formula, system, functional, remark, formal-charge ionic polarization [μC cm⁻²]
perovskite modification of KTaO3, "(110) film at +2% biaxial strain, space group Cmm2, pseudocubic axes a ≤ b", DFT (PBEsol), "not checked against measurements; the cell is polar, so this may be a frozen ferroelectric's response; the soft mode is very sensitive to the pseudopotentials", 15.1
Zn-doped rock-salt CaO (1 Zn replacing Ca in 16 formula units), "stress-free, space group Im-3m, pseudocubic axes a ≤ b ≤ c", DFT (LDA), not checked against measurements; functionals give different space groups; includes local shifts around the defects, 0.0